Within r²SCAN, NaMnSi<sub>2</sub>O<sub>6</sub> (space group C2/c, monoclinic) is found to have a net spin moment of 0.40 μB/atom.
An interstitial H atom (H<sub>i</sub>) in monoclinic promethium oxide was studied in r²SCAN (remark: 4f moments left out), where its H binding energy (one added atom) equals -1.95 eV, its volume occupied by a single inserted H atom equals 4.8 Å³ and its Δμ<sub>tot</sub> of the cell upon incorporation of a single H atom equals 1 μB.
Within r²SCAN+rVV10, Ga<sub>4</sub>AlN<sub>5</sub> (space group I-4, tetragonal) is found to have a cell volume per atom of 11.1 Å³/atom.
CsTa5Te10 (space group Amm2, orthorhombic) was studied in r²SCAN+rVV10, where its cell volume per atom equals 36.2 Å³/atom.
Within r²SCAN, Ti<sub>3</sub>Co<sub>2</sub>Au<sub>3</sub> (space group P4/mmm, tetragonal) (remark: the magnetic order is undecided) is found to have a largest site-resolved magnetic moment of 1.35 μB, a volume magnetization μ<sub>0M</sub> of 0.00 T, a magnitude of the spin polarization at the Fermi level of 0.00 % and an energy of the lowest non-ferromagnetic order relative to the ferromagnetic state of 0.0 meV per magnetic atom.
CuAlF<sub>6</sub> (space group P2<sub>1</sub>/c, monoclinic) was studied in r²SCAN+rVV10, where its mass per unit volume equals 4.06 g/cc, its energy relative to the most stable decomposition products equals 14 meV per atom and its E<sub>coh</sub> equals 4.44 eV atom⁻¹.
Within r²SCAN+rVV10, the m-lanthanum niobate(010) surface is found to have an ionization energy of 7.17 eV.
Within r²SCAN, the Hf<sub>2</sub>Ru<sub>5</sub>Ga<sub>2</sub>(01-16) surface (space group P-3m1, trigonal) is found to have a WF of 4.47 eV.